Simulation summary

With r²SCAN, we obtain for LaYInAl (F-43m) a mean net atomic charge of La from Bader analysis of 1.09 e, a mean net atomic charge of Y from Bader analysis of 1.43 e, a mean net atomic charge of In from Bader analysis of -1.28 e and a mean net atomic charge of Al from Bader analysis of -1.23 e.

Calculations on Na2MnO2 (C2/c) with r2SCAN+U yield a highest spin moment in any atom-centred sphere of 3.95 μ_B and a ΔE (lowest non-altermagnetic order minus lowest altermagnetic order) of -20 meV per magnetic atom.

With r2SCAN+rVV10, we obtain for CsLiUS3 (Cmcm) a formation energy of -1.75 eV/atom.

With r2SCAN+rVV10, we obtain for C22H30CoN12O8 (P-1) a magnetic polarization J of 0.054 T.